Simulation summary

When the reaction RuCpEt(CO)2 → C9H9O2Ru* + H* (by C-H scission; RuCpEt(CO)2 = dicarbonyl(cyclopentadienyl)(ethyl)ruthenium) on Cu2O(100) with 5.6 bridging OH per nm² (a model of copper's native oxide) (1.43 nm² cell) is calculated with rev-vdW-DF2//r2SCAN+rVV10 (remark: r2SCAN+rVV10 missed its lab check on barriers), the ΔE‡ (from the adsorbed state) is 1.42 eV and the apparent activation energy relative to the separated reactants is 0.76 eV.